compound	space group	case	theory	result
CoAg2Al3	P3m1, #156	under uniaxial strain of -2% in the [1-100] direction	DFT (PBE)	density of states within about 0.2 eV of the Fermi level 0.516 states/eV per atom; spin polarisation near the Fermi level -17.83 %; largest spin moment on one atom 0.536 μB; energy relative to the unstrained cell 1.428 meV/atom; uniaxial stress, positive in tension -1.591 GPa
B2 TiRu	Pm-3m	-	DFT (PBEsol)	density of states within about 0.2 eV of the Fermi level 0.268 states/eV per atom; mean Fermi velocity 6.644 10⁵ m/s
Rh3Si2	P-3m1, #164	(10-10) in-plane biaxial strain of +1.5%	DFT (PBEsol)	density of states within about 0.2 eV of the Fermi level 0.254 states/eV per atom; energy relative to the unstrained cell 5.797 meV/atom; mean in-plane stress, positive in tension 4.587 GPa
NaLaSi4	Pmmm, #47	-	DFT (PBEsol)	density of states within about 0.2 eV of the Fermi level 0.526 states/eV per atom